First-principles data

[HSEsol] monoclinic cesium indium iodide CsInI4 (#14): calculated bandgap energy = 3.2 eV
[r²SCAN] Hf3MoN6 (R3): calculated minimum direct band gap = 2.01 eV
[HSE06] rhombohedral NiSi(BO3)2 (#148): calculated minimum direct band gap = 5.94 eV, volumetric mass density = 4.21 g/cm3, formation energy ΔEcp relative to the most competing phases = 70 meV/atom
[r²SCAN] tetragonal iron nickel silicide FeNiSi4 (#123): modulus of elasticity in shear = 71.9 GPa, Young's modulus E = 191 GPa